Relaxed structures from a DFT study of these cases:
- HfCl4 adsorbed on a full inhibitor layer of butanoic acid (bound by nPrCOOH + OH* → C4H7O2* + H2O; 5.0 per nm²) on amorphous HfO2 with 6.7 OH per nm²
- the reaction [C4H7O2]* + HfCl4 → Cl* + [C4H7O2]HfCl3* at a full inhibitor layer of butanoic acid (bound by nPrCOOH + OH* → C4H7O2* + H2O; 5.0 per nm²) on amorphous HfO2 with 6.7 OH per nm²
- the reaction HfCl4 → HfCl3* + Cl* at a full inhibitor layer of butanoic acid (bound by nPrCOOH + OH* → C4H7O2* + H2O; 5.0 per nm²) on amorphous HfO2 with 6.7 OH per nm²
- the reaction O-H* + HfCl4 → O-HfCl3* + HCl at a full inhibitor layer of butanoic acid (bound by nPrCOOH + OH* → C4H7O2* + H2O; 5.0 per nm²) on amorphous HfO2 with 6.7 OH per nm²
- HfCl4 adsorbed on a full inhibitor layer of butanoic acid (bound by nPrCOOH + OH* → C4H7O2* + H2O; 5.0 per nm²), less one molecule per cell, on amorphous HfO2 with 6.7 OH per nm²
- the reaction HfCl4 → HfCl3* + Cl* at a full inhibitor layer of butanoic acid (bound by nPrCOOH + OH* → C4H7O2* + H2O; 5.0 per nm²), less one molecule per cell, on amorphous HfO2 with 6.7 OH per nm²
- the reaction O-H* + HfCl4 → O-HfCl3* + HCl at a full inhibitor layer of butanoic acid (bound by nPrCOOH + OH* → C4H7O2* + H2O; 5.0 per nm²), less one molecule per cell, on amorphous HfO2 with 6.7 OH per nm²
- the reaction [C4H7O2]* + HfCl4 → Cl* + [C4H7O2]HfCl3* at a full inhibitor layer of butanoic acid (bound by nPrCOOH + OH* → C4H7O2* + H2O; 5.0 per nm²), less one molecule per cell, on amorphous HfO2 with 6.7 OH per nm²

They can include metastable forms and reference structures, such as a clean host or a free molecule. Learned potentials proposed many of the starting structures, and made any amorphous part.

A slab (C20Cl4H44Hf29O68), relaxed in r2SCAN+rVV10 with the first 49 atoms held:
165
Lattice="11.0452 0 0 -0.3012 10.8186 0 0 0 30" pbc="T T F"
H 3.936 6.808 6
O 4.147 7.473 6.655
H 0.503 1.544 7.021
H 2.618 3.776 7.005
O 1.034 0.885 7.479
O 1.971 3.436 7.627
H 6.892 8.544 7.691
O 1.544 9.102 7.87
O 9.528 8.735 8.066
Hf 3.057 7.979 8.209
H 4.377 10.627 8.22
O 2.018 6.307 8.3
O 4.565 9.685 8.312
O 6.901 8.257 8.61
Hf -0.088 9.996 8.559
O 10.165 4.413 8.75
Hf 2.333 1.742 8.914
O 4.261 1.958 8.916
Hf 1.026 4.792 8.981
H 6.879 6.044 8.958
O 9.872 0.572 9.287
O 6.962 5.309 9.578
O 7.571 2.533 9.751
Hf 8.725 8.243 9.782
O 1.72 0.124 9.932
Hf 5.617 9.168 10.042
O 1.548 3.061 10.13
Hf 8.717 4.309 10.109
O 3.958 7.954 10.117
Hf 5.618 2.347 10.356
O 9.403 6.454 10.389
O 10.53 9.066 10.431
O 5.564 0.263 10.567
Hf 8.797 1.012 10.78
O 7.66 9.826 10.836
O 0.983 5.385 10.872
O 5.046 4.194 10.951
O 6.887 7.56 10.973
O 9.74 2.813 11.216
Hf 6.206 5.764 11.69
O 1.466 8.172 11.661
Hf 0.733 10.249 11.7
Hf -0.152 6.857 11.828
Hf 0.517 3.438 11.92
O 7.726 4.499 11.956
O 4.279 2.079 12.061
O 6.846 1.814 12.203
Hf 3.387 7.977 12.179
O 5.192 9.052 12.168
O 10.007 0.198 12.228
O 1.03 1.513 12.374
O 4.177 6.128 12.37
O 10.275 5.021 12.575
O 2.794 10.179 12.578
Hf 5.217 0.318 12.687
Hf 4.033 3.949 12.797
O 9.375 8.125 12.753
Hf 7.355 8.697 12.783
O 2.067 4.086 13.219
O 6.793 6.842 13.456
Hf 7.505 3.145 13.562
O 5.791 4.292 13.603
O 6.672 10.443 13.612
O 0.419 9.915 13.701
O 0.362 6.866 13.864
Hf 10.777 1.07 13.987
O 8.854 1.721 14.227
O -0.044 3.149 14.237
O 2.944 8.12 14.246
O 4.343 0.192 14.611
Hf 10.227 5.137 14.555
Hf 10.072 8.601 14.708
Hf 2.195 10.077 14.686
O 8.296 4.685 14.793
O 6.472 1.887 14.878
O 3.826 2.933 14.881
O 7.909 8.713 14.893
O 1.588 1.218 15.133
H 5.819 4.692 15.055
Hf 1.854 3.355 15.168
Hf 7.942 0.199 15.317
O 9.627 10.528 15.344
O 3.259 5.419 15.424
Hf 7.43 6.629 15.389
Hf 1.779 6.872 15.381
O 9.471 6.813 15.53
H 5.231 8.421 15.738
O 0.756 5.073 15.815
O 0.806 8.607 15.816
Hf 4.87 1.622 15.911
O 6.02 5.093 15.973
O 5.559 7.584 16.081
O 5.789 10.575 16.56
O 2.782 10.005 16.836
Hf 4.452 5.978 16.868
O 8.146 1.676 16.963
O 2.871 7.318 17.19
O 2.027 3.235 17.307
H 2.804 8.283 17.319
O 6.103 2.424 17.502
O 7.648 9.871 17.451
C 7.372 2.434 17.602
O 7.71 6.652 17.557
H 0.201 10.029 17.634
C 6.426 10.038 17.562
O 3.694 1.123 17.716
C 3.032 0.053 17.765
H 8.389 4.231 17.97
H 0.486 0.902 18.082
O 3.643 4.51 18.158
C 2.648 3.731 18.279
C 0.36 10.712 18.47
C 7.991 3.405 18.572
O 5.774 6.256 18.603
C 7.002 6.571 18.593
H 4.62 9.545 18.574
H 9.879 2.4 18.734
C 5.673 9.699 18.811
C 1.825 10.592 18.924
H 7.198 3.817 19.201
H 6.061 8.763 19.207
H 9.409 10.454 19.235
H 2.001 9.566 19.265
C 9.109 2.785 19.406
H 5.786 0.929 19.463
H 1.507 2.557 19.623
C 10.436 10.395 19.598
H 2.347 0.457 19.746
C 2.211 3.391 19.672
H 8.022 7.928 19.822
H 8.715 1.92 19.948
H 10.183 4.61 19.871
H 8.611 6.302 19.923
C 7.686 6.886 19.899
C 5.836 10.797 19.871
H 1.65 4.256 20.048
H 10.6 9.381 19.977
H 7.203 0.095 20.089
H 3.989 2.301 20.175
H 10.852 0.267 20.44
C 9.711 3.773 20.393
Cl 3.008 7.082 20.384
C 3.378 3.096 20.611
H 4.019 3.98 20.665
H 4.003 10.357 20.938
H 10.474 3.299 21.015
H 8.949 4.183 21.062
H 5.92 7.219 21.072
C 5.072 10.46 21.143
H 6.566 5.607 21.209
C 6.857 6.661 21.151
H 5.422 9.52 21.579
H 5.49 0.424 21.896
H 2.274 1.794 21.952
C 2.892 2.695 21.996
H 2.284 3.483 22.447
C 7.614 7.073 22.406
H 7.884 8.132 22.37
H 8.541 6.505 22.509
Hf 2.22 7.395 22.509
H 3.727 2.489 22.668
Cl 0.449 5.956 22.834
Cl 1.521 9.577 22.759
H 7.019 6.909 23.305
Cl 3.911 6.924 24

A slab (C20Cl4H44Hf29O68), relaxed in r2SCAN+rVV10 with the first 49 atoms held:
165
Lattice="11.0452 0 0 -0.3012 10.8186 0 0 0 30" pbc="T T F"
H 3.936 6.808 6
O 4.147 7.473 6.655
H 0.503 1.544 7.021
H 2.618 3.776 7.005
O 1.034 0.885 7.479
O 1.971 3.436 7.627
H 6.892 8.544 7.691
O 1.544 9.102 7.87
O 9.528 8.735 8.066
Hf 3.057 7.979 8.209
H 4.377 10.627 8.22
O 2.018 6.307 8.3
O 4.565 9.685 8.312
O 6.901 8.257 8.61
Hf -0.088 9.996 8.559
O 10.165 4.413 8.75
Hf 2.333 1.742 8.914
O 4.261 1.958 8.916
Hf 1.026 4.792 8.981
H 6.879 6.044 8.958
O 9.872 0.572 9.287
O 6.962 5.309 9.578
O 7.571 2.533 9.751
Hf 8.725 8.243 9.782
O 1.72 0.124 9.932
Hf 5.617 9.168 10.042
O 1.548 3.061 10.13
Hf 8.717 4.309 10.109
O 3.958 7.954 10.117
Hf 5.618 2.347 10.356
O 9.403 6.454 10.389
O 10.53 9.066 10.431
O 5.564 0.263 10.567
Hf 8.797 1.012 10.78
O 7.66 9.826 10.836
O 0.983 5.385 10.872
O 5.046 4.194 10.951
O 6.887 7.56 10.973
O 9.74 2.813 11.216
Hf 6.206 5.764 11.69
O 1.466 8.172 11.661
Hf 0.733 10.249 11.7
Hf -0.152 6.857 11.828
Hf 0.517 3.438 11.92
O 7.726 4.499 11.956
O 4.279 2.079 12.061
O 6.846 1.814 12.203
Hf 3.387 7.977 12.179
O 5.192 9.052 12.168
O 10.002 0.189 12.224
O 4.149 6.119 12.333
O 1.02 1.514 12.384
O 10.289 5.017 12.613
O 2.802 10.192 12.564
Hf 5.206 0.32 12.689
Hf 4.031 3.971 12.805
O 9.401 8.105 12.763
Hf 7.349 8.694 12.789
O 2.059 4 13.279
O 6.723 6.862 13.464
Hf 7.505 3.128 13.562
O 5.783 4.262 13.594
O 6.665 10.441 13.603
O 0.431 9.925 13.694
O 0.439 6.81 13.877
Hf 10.75 1.05 13.984
O 8.853 1.702 14.23
O -0.054 3.135 14.276
O 3.074 8.202 14.25
O 4.332 0.298 14.602
Hf 10.208 5.095 14.6
O 8.258 4.756 14.666
Hf 10.1 8.589 14.71
Hf 2.232 10.107 14.675
O 6.516 1.909 14.919
O 7.918 8.69 14.864
O 3.81 2.966 14.992
H 5.84 4.617 15.094
O 1.561 1.21 15.163
Hf 1.849 3.231 15.183
O 3.467 5.631 15.162
Hf 7.94 0.151 15.322
Hf 1.892 6.934 15.306
O 9.634 10.497 15.336
Hf 7.415 6.605 15.389
H 4.985 8.067 15.414
O 9.477 6.802 15.497
O 0.89 8.627 15.746
O 0.88 5.099 15.832
Hf 4.935 1.649 15.981
O 6.053 4.997 16.003
O 5.444 7.551 16.094
O 5.783 10.539 16.504
O 2.894 9.795 16.742
Hf 4.434 5.88 16.836
O 8.204 1.464 17.057
Cl 9.768 4.122 17.291
O 2.43 6.42 17.425
O 7.603 9.702 17.363
O 3.541 1.013 17.527
O 7.616 6.624 17.513
C 6.404 9.963 17.505
O 1.959 3.473 17.589
O 6.171 2.168 17.657
C 2.861 10.622 17.685
O 4.102 3.955 17.804
C 7.406 1.958 17.889
Hf 0.742 5.417 17.916
C 3.062 3.446 18.282
Cl 10.629 7.408 18.315
H 0.311 9.981 18.298
O 5.705 6.22 18.577
C 6.969 6.345 18.557
H 4.975 8.897 18.627
C 5.656 9.744 18.778
H 5.024 10.623 18.924
H 0.941 0.728 19.016
C 2.333 10.184 19.013
H 10.01 2.267 19.103
H 2.489 9.107 19.108
C 0.827 10.473 19.125
C 7.873 2.258 19.288
H 9.324 0.685 19.356
H 7.811 3.343 19.426
H 8.451 5.315 19.613
C 9.245 1.731 19.666
C 3.058 2.927 19.676
H 4.812 1.697 19.755
H 2.332 2.117 19.752
C 7.76 6.143 19.817
H 2.869 10.698 19.816
H 8.432 7.001 19.914
H 7.061 8.582 19.912
H 7.106 1.848 19.956
H 5.111 3.393 20.024
C 6.535 9.53 20.001
H 7.313 10.298 20.024
C 4.418 2.582 20.257
H 2.631 3.745 20.267
Cl 0.461 4.792 20.255
C 0.309 9.964 20.462
H 10.271 10.067 20.536
H 0.551 8.907 20.586
H 2.121 6.06 20.917
H 6.373 4.991 20.988
Cl 3.342 6.509 20.997
C 6.961 5.908 21.084
C 9.487 1.878 21.161
H 6.233 6.714 21.21
H 4.907 8.842 21.264
C 5.717 9.575 21.283
H 0.76 10.512 21.294
H 10.501 1.584 21.435
H 5.26 10.56 21.419
H 9.353 2.916 21.474
H 8.79 1.263 21.739
C 4.336 2.368 21.761
H 3.653 1.552 22.014
H 5.315 2.122 22.177
H 8.61 5.036 22.194
H 6.335 9.372 22.159
H 3.977 3.269 22.264
C 7.869 5.831 22.304
H 8.417 6.767 22.442
H 7.299 5.638 23.214

A slab (C20Cl3H43Hf29O68), relaxed in r2SCAN+rVV10 with the first 49 atoms held:
163
Lattice="11.0452 0 0 -0.3012 10.8186 0 0 0 30" pbc="T T F"
H 3.936 6.808 6
O 4.147 7.473 6.655
H 0.503 1.544 7.021
H 2.618 3.776 7.005
O 1.034 0.885 7.479
O 1.971 3.436 7.627
H 6.892 8.544 7.691
O 1.544 9.102 7.87
O 9.528 8.735 8.066
Hf 3.057 7.979 8.209
H 4.377 10.627 8.22
O 2.018 6.307 8.3
O 4.565 9.685 8.312
O 6.901 8.257 8.61
Hf -0.088 9.996 8.559
O 10.165 4.413 8.75
Hf 2.333 1.742 8.914
O 4.261 1.958 8.916
Hf 1.026 4.792 8.981
H 6.879 6.044 8.958
O 9.872 0.572 9.287
O 6.962 5.309 9.578
O 7.571 2.533 9.751
Hf 8.725 8.243 9.782
O 1.72 0.124 9.932
Hf 5.617 9.168 10.042
O 1.548 3.061 10.13
Hf 8.717 4.309 10.109
O 3.958 7.954 10.117
Hf 5.618 2.347 10.356
O 9.403 6.454 10.389
O 10.53 9.066 10.431
O 5.564 0.263 10.567
Hf 8.797 1.012 10.78
O 7.66 9.826 10.836
O 0.983 5.385 10.872
O 5.046 4.194 10.951
O 6.887 7.56 10.973
O 9.74 2.813 11.216
Hf 6.206 5.764 11.69
O 1.466 8.172 11.661
Hf 0.733 10.249 11.7
Hf -0.152 6.857 11.828
Hf 0.517 3.438 11.92
O 7.726 4.499 11.956
O 4.279 2.079 12.061
O 6.846 1.814 12.203
Hf 3.387 7.977 12.179
O 5.192 9.052 12.168
O 10.002 0.19 12.223
O 4.149 6.117 12.334
O 1.018 1.515 12.384
O 10.293 5.016 12.618
O 2.799 10.191 12.56
Hf 5.213 0.323 12.687
Hf 4.03 3.972 12.806
O 9.398 8.106 12.763
Hf 7.349 8.692 12.79
O 2.058 3.993 13.283
O 6.727 6.857 13.465
Hf 7.508 3.128 13.562
O 5.783 4.258 13.595
O 6.671 10.44 13.599
O 0.428 9.925 13.693
O 0.431 6.815 13.877
Hf 10.752 1.051 13.985
O 8.854 1.7 14.226
O 3.074 8.2 14.247
O -0.055 3.134 14.291
O 4.333 0.296 14.594
Hf 10.214 5.096 14.607
O 8.263 4.745 14.68
Hf 10.098 8.587 14.711
Hf 2.232 10.108 14.665
O 6.514 1.906 14.912
O 7.914 8.69 14.87
O 3.809 2.969 15.011
H 5.843 4.605 15.096
O 1.564 1.209 15.162
Hf 1.847 3.237 15.198
O 3.461 5.622 15.154
Hf 7.943 0.151 15.32
Hf 1.89 6.937 15.304
O 9.635 10.497 15.335
Hf 7.414 6.599 15.394
H 4.984 8.061 15.408
O 9.47 6.8 15.498
O 0.886 8.629 15.743
O 0.883 5.108 15.837
Hf 4.936 1.641 15.975
O 6.053 4.986 16.006
O 5.444 7.543 16.085
O 5.788 10.534 16.494
O 2.91 9.768 16.721
Hf 4.43 5.873 16.823
O 8.199 1.474 17.045
Cl 9.8 4.135 17.354
O 2.443 6.459 17.413
O 7.604 9.712 17.378
O 3.534 0.989 17.507
O 7.588 6.61 17.526
C 6.399 9.958 17.5
O 1.965 3.478 17.587
O 6.164 2.162 17.654
C 2.855 10.597 17.661
C 7.403 1.966 17.879
O 4.099 3.976 17.856
Hf 0.761 5.462 17.947
C 3.058 3.432 18.294
Cl 10.578 7.421 18.284
H 0.288 9.959 18.26
H 4.984 8.826 18.546
O 5.673 6.225 18.593
C 6.94 6.331 18.569
C 5.619 9.697 18.744
H 4.945 10.544 18.882
H 0.924 0.707 18.971
H 10.004 2.12 18.994
C 2.309 10.156 18.981
H 2.458 9.077 19.068
C 0.804 10.452 19.085
C 7.886 2.295 19.265
H 7.898 3.386 19.351
H 9.22 0.631 19.45
C 9.233 1.707 19.645
H 8.509 5.379 19.578
H 4.798 1.607 19.68
H 2.314 2.029 19.682
C 3.042 2.839 19.66
C 7.735 6.114 19.826
H 7.151 8.671 19.841
H 2.84 10.661 19.792
H 7.105 1.961 19.956
H 8.314 7.027 19.996
C 6.45 9.489 19.999
H 5.091 3.277 20.072
C 4.393 2.454 20.235
H 7.066 10.376 20.176
H 2.607 3.625 20.287
Cl 0.745 5.012 20.298
C 0.282 9.953 20.425
H 10.246 10.07 20.5
H 0.508 8.892 20.551
H 6.54 4.71 20.928
H 4.915 8.359 21.031
C 9.561 1.997 21.102
C 6.952 5.714 21.064
H 6.093 6.377 21.186
C 5.56 9.224 21.205
H 9.559 3.073 21.291
H 0.741 10.498 21.255
H 10.548 1.621 21.374
H 4.912 10.081 21.408
C 4.29 2.13 21.719
H 8.83 1.538 21.776
H 3.594 1.306 21.903
H 5.261 1.84 22.127
H 6.148 9.033 22.103
H 8.707 5.114 22.195
H 3.933 2.992 22.287
C 7.83 5.755 22.308
H 8.192 6.77 22.492
H 7.284 5.428 23.194

A slab (C20H44Hf28O68), relaxed in r2SCAN+rVV10 with the first 49 atoms held:
160
Lattice="11.0452 0 0 -0.3012 10.8186 0 0 0 30" pbc="T T F"
H 3.936 6.808 6
O 4.147 7.473 6.655
H 0.503 1.544 7.021
H 2.618 3.776 7.005
O 1.034 0.885 7.479
O 1.971 3.436 7.627
H 6.892 8.544 7.691
O 1.544 9.102 7.87
O 9.528 8.735 8.066
Hf 3.057 7.979 8.209
H 4.377 10.627 8.22
O 2.018 6.307 8.3
O 4.565 9.685 8.312
O 6.901 8.257 8.61
Hf -0.088 9.996 8.559
O 10.165 4.413 8.75
Hf 2.333 1.742 8.914
O 4.261 1.958 8.916
Hf 1.026 4.792 8.981
H 6.879 6.044 8.958
O 9.872 0.572 9.287
O 6.962 5.309 9.578
O 7.571 2.533 9.751
Hf 8.725 8.243 9.782
O 1.72 0.124 9.932
Hf 5.617 9.168 10.042
O 1.548 3.061 10.13
Hf 8.717 4.309 10.109
O 3.958 7.954 10.117
Hf 5.618 2.347 10.356
O 9.403 6.454 10.389
O 10.53 9.066 10.431
O 5.564 0.263 10.567
Hf 8.797 1.012 10.78
O 7.66 9.826 10.836
O 0.983 5.385 10.872
O 5.046 4.194 10.951
O 6.887 7.56 10.973
O 9.74 2.813 11.216
Hf 6.206 5.764 11.69
O 1.466 8.172 11.661
Hf 0.733 10.249 11.7
Hf -0.152 6.857 11.828
Hf 0.517 3.438 11.92
O 7.726 4.499 11.956
O 4.279 2.079 12.061
O 6.846 1.814 12.203
Hf 3.387 7.977 12.179
O 5.192 9.052 12.168
O 10.011 0.194 12.224
O 1.032 1.513 12.374
O 4.177 6.128 12.369
O 10.274 5.021 12.575
O 2.801 10.183 12.584
Hf 5.202 0.314 12.69
Hf 4.034 3.951 12.801
O 9.377 8.125 12.752
Hf 7.354 8.699 12.779
O 2.066 4.081 13.223
O 6.797 6.842 13.453
Hf 7.507 3.144 13.557
O 5.792 4.291 13.604
O 6.663 10.44 13.609
O 0.423 9.917 13.7
O 0.363 6.864 13.864
Hf 10.778 1.07 13.985
O 8.855 1.715 14.214
O -0.047 3.148 14.237
O 2.945 8.123 14.245
O 4.339 0.187 14.635
Hf 10.23 5.137 14.555
Hf 10.076 8.602 14.704
Hf 2.191 10.07 14.702
O 8.299 4.687 14.793
O 6.477 1.885 14.874
O 3.825 2.937 14.882
O 7.913 8.716 14.887
O 1.58 1.218 15.139
H 5.83 4.693 15.07
Hf 1.851 3.346 15.17
Hf 7.944 0.194 15.305
O 9.63 10.529 15.34
O 3.274 5.437 15.406
Hf 7.435 6.634 15.385
Hf 1.784 6.867 15.377
O 9.475 6.817 15.532
O 0.762 5.068 15.812
H 5.262 8.454 15.756
O 0.817 8.61 15.802
Hf 4.876 1.633 15.912
O 6.032 5.099 15.981
O 5.56 7.591 16.061
O 5.792 10.575 16.576
O 8.158 1.676 16.939
Hf 4.455 5.994 16.86
O 2.729 9.965 16.885
O 2.848 7.293 17.215
O 2.035 3.244 17.318
H 2.768 8.256 17.358
O 7.67 9.887 17.435
O 6.118 2.404 17.518
C 7.39 2.426 17.592
O 7.704 6.677 17.558
C 6.46 10.102 17.587
O 3.673 1.117 17.666
C 3.069 0.017 17.803
H 8.285 4.285 17.936
H 0.626 0.492 17.983
H 0.134 8.798 18.042
O 3.71 4.477 18.112
C 2.719 3.698 18.266
H 10.013 2.599 18.487
C 8.022 3.407 18.54
O 5.761 6.319 18.605
C 6.993 6.617 18.594
H 9.741 9.596 18.666
H 4.731 10.175 18.822
C -0.243 9.424 18.852
C 5.773 9.877 18.9
C 0.516 10.743 18.9
H 5.789 8.805 19.116
C 2.05 10.553 19.089
C 9.266 2.863 19.239
H 7.262 3.734 19.256
H 2.25 9.52 19.389
H 0.445 0.539 19.725
H 1.689 2.474 19.651
C 2.379 3.318 19.675
H 10.225 4.748 19.716
H 6.743 0.899 19.785
H 9.01 1.931 19.754
H -0.134 8.879 19.795
H 2.744 0.399 19.858
H 8.655 6.461 19.879
C 7.675 6.944 19.897
H 7.896 8.019 19.859
H 4.211 2.258 20.034
C 6.448 10.652 20.034
H 1.831 4.167 20.102
H 7.498 10.351 20.099
C 9.841 3.863 20.232
C 3.612 3.029 20.529
H 4.237 3.925 20.561
H 10.661 3.428 20.805
H 9.08 4.195 20.945
H 5.913 7.059 21.118
H 6.711 5.51 21.166
C 6.899 6.588 21.153
H 4.696 10.768 21.304
C 5.736 10.434 21.36
H 5.729 9.377 21.636
H 2.62 1.685 21.92
C 3.229 2.593 21.936
H 6.521 0.17 22.166
H 2.648 3.366 22.444
C 7.648 7.007 22.41
H 7.823 8.086 22.419
H 4.113 2.386 22.542
H 8.624 6.519 22.467
H 7.093 6.751 23.314

A slab (C20Cl4H44Hf29O68), relaxed in r2SCAN+rVV10 with the first 49 atoms held:
165
Lattice="11.0452 0 0 -0.3012 10.8186 0 0 0 30" pbc="T T F"
H 3.936 6.808 6
O 4.147 7.473 6.655
H 0.503 1.544 7.021
H 2.618 3.776 7.005
O 1.034 0.885 7.479
O 1.971 3.436 7.627
H 6.892 8.544 7.691
O 1.544 9.102 7.87
O 9.528 8.735 8.066
Hf 3.057 7.979 8.209
H 4.377 10.627 8.22
O 2.018 6.307 8.3
O 4.565 9.685 8.312
O 6.901 8.257 8.61
Hf -0.088 9.996 8.559
O 10.165 4.413 8.75
Hf 2.333 1.742 8.914
O 4.261 1.958 8.916
Hf 1.026 4.792 8.981
H 6.879 6.044 8.958
O 9.872 0.572 9.287
O 6.962 5.309 9.578
O 7.571 2.533 9.751
Hf 8.725 8.243 9.782
O 1.72 0.124 9.932
Hf 5.617 9.168 10.042
O 1.548 3.061 10.13
Hf 8.717 4.309 10.109
O 3.958 7.954 10.117
Hf 5.618 2.347 10.356
O 9.403 6.454 10.389
O 10.53 9.066 10.431
O 5.564 0.263 10.567
Hf 8.797 1.012 10.78
O 7.66 9.826 10.836
O 0.983 5.385 10.872
O 5.046 4.194 10.951
O 6.887 7.56 10.973
O 9.74 2.813 11.216
Hf 6.206 5.764 11.69
O 1.466 8.172 11.661
Hf 0.733 10.249 11.7
Hf -0.152 6.857 11.828
Hf 0.517 3.438 11.92
O 7.726 4.499 11.956
O 4.279 2.079 12.061
O 6.846 1.814 12.203
Hf 3.387 7.977 12.179
O 5.192 9.052 12.168
O 10.015 0.196 12.208
O 1.045 1.516 12.369
O 4.165 6.124 12.369
O 10.267 5.02 12.57
O 2.82 10.177 12.57
Hf 5.204 0.319 12.697
O 9.374 8.12 12.732
Hf 4.029 3.952 12.783
Hf 7.337 8.682 12.787
O 2.069 4.081 13.261
O 6.786 6.834 13.477
Hf 7.483 3.164 13.561
O 5.776 4.324 13.6
O 6.661 10.429 13.615
O 0.425 9.934 13.684
O 0.387 6.833 13.866
Hf 10.756 1.069 13.957
O 8.841 1.74 14.196
O -0.059 3.133 14.193
O 2.888 8.126 14.257
Hf 10.25 5.11 14.545
O 4.312 0.252 14.631
Hf 10.062 8.618 14.666
Hf 2.21 10.037 14.685
O 6.45 1.879 14.834
O 8.307 4.697 14.794
O 3.825 3.06 14.88
O 7.915 8.685 14.884
H 5.729 4.804 15.104
O 1.543 1.224 15.163
Hf 1.834 3.261 15.168
Hf 7.923 0.233 15.293
O 9.592 10.533 15.274
Hf 7.497 6.644 15.417
O 9.529 6.812 15.508
Hf 1.703 6.886 15.465
O 0.834 4.98 15.769
O 3.385 5.876 15.778
O 0.761 8.674 15.762
Hf 4.856 1.699 15.908
O 6.001 5.161 16.01
H 5.517 8.635 16.149
O 5.714 7.703 16.311
O 5.831 10.641 16.596
O 2.728 9.842 16.807
O 8.15 1.743 16.912
Hf 4.688 6.164 17.137
H 0.056 10.651 17.104
O 2.554 3.259 17.298
O 6.116 2.522 17.441
O 7.727 9.938 17.399
O 3.778 0.951 17.585
C 7.381 2.441 17.622
O 7.901 6.523 17.555
O 1.501 7.118 17.621
H 1.126 8.017 17.558
C 6.562 10.285 17.631
C 2.812 10.702 17.725
C -0.28 10.563 18.133
H 10.1 0.241 18.198
H 10.597 9.504 18.348
C 2.956 3.752 18.363
H 8.605 3.958 18.409
O 3.258 5.032 18.443
C 7.33 6.199 18.634
O 6.145 5.744 18.679
C 7.976 3.151 18.801
H 1.12 1.425 18.864
H 4.945 10.107 18.98
C 5.995 10.393 19.004
C 2.1 10.486 19.026
C 1.024 0.359 19.086
Cl 3.975 7.758 19.119
H 6.287 0.648 19.24
H 9.829 2.137 19.238
H 1.944 9.424 19.167
Cl 0.251 4.629 19.262
H 7.171 3.602 19.377
H 2.885 1.959 19.468
Hf 1.829 6.384 19.543
H 5.246 2.611 19.596
C 3.14 2.992 19.634
H 8.414 1.216 19.674
C 8.835 2.225 19.677
H 3.044 0.017 19.838
H 6.665 8.549 19.822
H 8.964 5.706 19.86
C 8.094 6.37 19.912
H 8.533 7.372 19.88
H 7.819 9.852 20.007
H 0.678 0.281 20.121
C 6.753 9.61 20.06
C 4.535 3.109 20.255
H 2.422 3.416 20.343
H 4.826 4.159 20.318
Cl 0.357 7.938 20.527
C 8.933 2.723 21.111
H 9.353 3.729 21.156
H 6.955 5.105 21.225
C 7.304 6.142 21.19
H 6.398 6.756 21.182
H 5.145 9.605 21.512
C 6.204 9.871 21.453
H 4.257 1.423 21.603
C 4.548 2.477 21.639
H 7.948 2.75 21.584
Cl 2.806 5.777 21.632
H 6.603 0.108 21.722
H 9.573 2.07 21.708
H 5.546 2.527 22.081
H 6.734 9.284 22.204
H 3.86 2.995 22.309
C 8.146 6.453 22.419
H 8.493 7.489 22.404
H 9.037 5.82 22.46
H 7.579 6.298 23.339
